Computed values

| Crystal | Case | Method | Remark | O 1s chemical shift in binding energy, referenced to the average of all O sites in the defect-free film [eV] |
|---|---|---|---|---|
| amorphous InGaZnO4 quenched at 270 K/ps | O atom (neighbours Ga at 1.86 Å (which has 5 O), Ga at 1.87 Å (3 O), Zn at 1.95 Å (5 O); 3.23 Å from the defect) at an O vacancy (charge 0; the missing O was bonded to 1 In, 2 Ga and 1 Zn; nearest metals Ga at 1.5 Å, Zn at 1.7 Å, Ga at 2.4 Å, In at 2.5 Å and In at 3.5 Å) | LAK ΔSCF on r2SCAN geometries | not checked against measurements; a learned potential made the glass | 0.05 |